| compound | space group | system | theory | WF [eV] | measured |
|---|---|---|---|---|---|
| monoclinic intermetallic NiCu5(010) surface | C2/m | film thickness 7.5 Å | r²SCAN | 4.36 | - |
| PdZn | - | (101) film, about 9 Å thick, with Hg for the outermost Zn | r²SCAN | 4.62 | - |
| tantalum sulfide (TaS2) | - | ultrathin sheet | LDA | 6.15 | - |
| rutile VO2 | P42/mnm | (100) surface, 6.9 Å film | LDA | 6.00 | VO2 (P21/c): work function = 4.81 eV |
| rhombohedral intermetallic PtHg2GaPb2(11-20) surface | R-3m | film thickness 9.5 Å | GGA-PBE | 4.13 | - |
| orthorhombic ordered PtGe0.5Si0.5(010) surface | Pmc21 | film thickness 18.3 Å | LDA | 4.81 | - |
| S-MgCuAl2(001) surface | - | film thickness 14.1 Å | GGA-PBEsol | 4.31 | - |
| tetragonal intermetallic WMo2(110) surface | I4/mmm | film thickness 6.7 Å | GGA-PBEsol | 4.82 | - |